First-principles data

When a sheet of Si3H (two layers, turned 180°, H over H) is calculated with PBE0@PBE, the VBM depth below vacuum is 5.3 eV. We ran LDA on a sheet of MoSTe (two layers, parallel, Te over a hollow) (remark: doubtful) and found that its VBM depth below vacuum is 5.9 eV. We ran LDA on an isolated sheet of ZrSSe (bilayer, 180° twist, S on top of Se) (remark: doubtful) and found that its VBM depth below vacuum is 6.0 eV. We ran PBE+D3(BJ) on an isolated sheet of indium gallium oxide (InGaO<sub>2</sub>) (2L, θ = 180°, O atop O) (remark: doubtful) and found that its VBM depth below vacuum is 7.4 eV. When a sheet of Bi2Se2Te (two layers, parallel, Se over Se) is calculated with LDA, the VBM depth below vacuum is 5.8 eV. When an isolated sheet of indium selenide (InSe) (bilayer, 180° twist, Se on top of In) is calculated with r2SCAN+rVV10, the VBM depth below vacuum is 5.9 eV. When a sheet of GaS is calculated with LDA+SOC, the VBM depth below vacuum is 6.5 eV. We ran LDA on an isolated sheet of In<sub>2</sub>SeS (2L, parallel, top-layer Se over bottom-layer S) (remark: doubtful) and found that its VBM depth below vacuum is 6.3 eV. We ran LDA on a sheet of ZrS2 and found that its VBM depth below vacuum is 6.5 eV. When a sheet of InS (two layers, parallel, S over S) is calculated with LDA, the VBM depth below vacuum is 6.4 eV. We ran PBE+D3(BJ) on a sheet of InGaS2 (remark: doubtful) and found that its VBM depth below vacuum is 6.5 eV. We ran PBE+D3(BJ) on a sheet of GaSe (two layers, parallel, Se over a hollow) and found that its VBM depth below vacuum is 5.5 eV. We ran LDA on an isolated sheet of WSeTe (bilayer, 180° twist, Se on top of Te) (remark: doubtful) and found that its VBM depth below vacuum is 4.3 eV. We ran LDA on an isolated sheet of InGaSeTe (remark: doubtful) and found that its VBM depth below vacuum is 5.9 eV. When a sheet of SnBiSbS4 (two layers, turned 180°, S over a deeper S) is calculated with r²SCAN (remark: doubtful), the VBM depth below vacuum is 5.8 eV. We ran PBE+rVV10L on an isolated sheet of InGaSSe (2L, parallel, top-layer Se over bottom-layer S) (remark: doubtful) and found that its VBM depth below vacuum is 6.3 eV. When a sheet of WSSe (two layers, parallel, S over Se) is calculated with PBE+D3(BJ) (remark: doubtful), the VBM depth below vacuum is 4.4 eV. When a sheet of InGaSe2 (two layers, turned 180°, Se over In) is calculated with LDA (remark: doubtful), the VBM depth below vacuum is 6.0 eV. When a sheet of SbGaSe2S (two layers, parallel, Se over Se) is calculated with PBE+D3 (remark: doubtful), the VBM depth below vacuum is 5.3 eV. When a sheet of SnZnTe2 (two layers, parallel, Te over a hollow) is calculated with HSEsol (remark: doubtful), the VBM depth below vacuum is 6.2 eV. We ran PBE+D3(BJ) on an isolated sheet of bismuth selenide (Bi<sub>2</sub>Se<sub>3</sub>) (2L, θ = 180°, Se atop Se) and found that its VBM depth below vacuum is 5.7 eV. When an isolated sheet of LaLuGeI<sub>2</sub> (bilayer, 180° twist, I on top of Lu) is calculated with PBE+D3(BJ) (remark: doubtful), the VBM depth below vacuum is 4.4 eV. We ran HSE on a sheet of Bi2Te3 (two layers, parallel, Te over Bi) and found that its VBM depth below vacuum is 5.3 eV. We ran PBE+D3(BJ) on an isolated sheet of hafnium selenide (HfSe<sub>2</sub>) (2L, parallel, top-layer Se over bottom-layer Hf) and found that its VBM depth below vacuum is 5.4 eV. When an isolated sheet of Ga<sub>2</sub>SeS (2L, parallel, top-layer S over bottom-layer Se) is calculated with HSE06@PBE (remark: doubtful), the VBM depth below vacuum is 6.0 eV. When a sheet of Bi2SSe2 (two layers, turned 180°, Se over Bi) is calculated with HSE06+D3(BJ), the VBM depth below vacuum is 5.9 eV. When an isolated sheet of molybdenum sulfide (MoS<sub>2</sub>) (2L, θ = 180°, S atop S) is calculated with LDA, the VBM depth below vacuum is 5.9 eV. We ran HSE06@PBE on an isolated sheet of tungsten sulfide (WS<sub>2</sub>) (2L, θ = 180°, S atop S) and found that its VBM depth below vacuum is 5.7 eV. We ran PBE+D3(BJ) on an isolated sheet of MoSSe (bilayer, 0° twist, S at the hollow site) (remark: doubtful) and found that its VBM depth below vacuum is 4.4 eV. We ran GGA-PBE on a sheet of CdI2 and found that its VBM depth below vacuum is 6.3 eV. When an isolated sheet of bismuth sulfide (Bi<sub>2</sub>S<sub>3</sub>) (2L, parallel, top-layer S over bottom-layer Bi) is calculated with HSE06@PBE, the VBM depth below vacuum is 6.6 eV. When a sheet of SnBiSbTe4 is calculated with PW91, the VBM depth below vacuum is 4.9 eV.